Calculations on La$_6$InGe$_2$ (space group P$\bar{6}$2m, No. 189) with r2SCAN yield a density of states within about 0.2 eV of the Fermi level of 0.916 states/eV per atom. With HSE06, we obtain for Ru$_4$NiAl$_5$ (space group C2/m, No. 12) (in the unit cell of Ru$_4$NiSi$_5$) a calculated band gap of 0.00 eV. With PBEsol, we obtain for RbAmO2F2 (space group R-3m) (+2.25% biaxial strain in the (11-20) plane, other dimensions held) (remark: doubtful) a density of states within about 0.2 eV of the Fermi level of 0.936 states/eV per atom and a spin polarisation near the Fermi level of 100 %. With TASK, we obtain for Al4ZrGeO10 (space group Amm2) a hole mass (harmonic mean over directions) of 1.432 m_e.